Calculations on PtNiSi2 (Pmn21) with rVV10 (remark: doubtful: it includes the strain energy of another functional's geometry) yield a formation enthalpy of -0.44 eV atom⁻¹.
Calculations on NiCuAl2 (Cm) with GGA-PBE yield a formation enthalpy of -0.39 eV atom⁻¹.
Calculations on MgZn3Se4 (P-43m) with PET-OMAD-S (machine-learned potential) yield a formation enthalpy of -0.80 eV atom⁻¹.
With GGA-PBEsol, we obtain for Hf4Zr2Ni3Pt3Ge6 (Pmm2) a formation enthalpy of -0.89 eV atom⁻¹.
With PBEsol+D3(BJ), we obtain for ordered SnS1.5Se0.5 (Cm) (remark: doubtful: it includes the strain energy of another functional's geometry) a formation enthalpy of -0.54 eV atom⁻¹.
With DFT-LDA, we obtain for AlBN2 (R3m) (remark: doubtful: it includes the strain energy of another functional's geometry) a formation enthalpy of -1.50 eV atom⁻¹.
With PET-OMat-S (machine-learned potential), we obtain for PdSbSe (P213) a formation enthalpy of -0.41 eV atom⁻¹.
Calculations on ZrNb3C4 (R-3m) with GGA-PBE (remark: doubtful: it includes the strain energy of another functional's geometry) yield a formation enthalpy of -0.70 eV atom⁻¹.
With GGA-PBEsol, we obtain for Fe3Ni2 (R-3m) a formation enthalpy of 0.06 eV atom⁻¹.
Calculations on CaMg (R-3m) with PET-OMat-S (machine-learned potential) yield a formation enthalpy of 0.05 eV atom⁻¹.
Calculations on LiGaS2 (P-3m1) with PET-OMAD-S (machine-learned potential) yield a formation enthalpy of -0.93 eV atom⁻¹.
Calculations on ordered In0.625Ga0.125Al0.25Sb (Imm2) with DFT-LDA yield a formation enthalpy of -0.09 eV atom⁻¹.
With PBE+D3(BJ), we obtain for As2O3 (Fdd2) a formation enthalpy of -1.19 eV atom⁻¹. When As2O3 (monoclinic (claudetite), P21/c) is measured, the formation enthalpy is -654.8 kJ/mol, or -1.357 eV/atom (298 K).
With PBE+D3, we obtain for Ba4SrAl9 (R3m) (remark: doubtful: it includes the strain energy of another functional's geometry) a formation enthalpy of -0.27 eV atom⁻¹.
With GGA-PBE, we obtain for ordered Ge0.5Si0.5O2 (P2_1/c) a formation enthalpy of -2.08 eV atom⁻¹.
With RPBE, we obtain for rock salt HfN (remark: doubtful: it includes the strain energy of another functional's geometry) a formation enthalpy of -1.53 eV atom⁻¹. As measured, HfN (Fm-3m) has a formation enthalpy of -369.3 kJ/mol (298 K).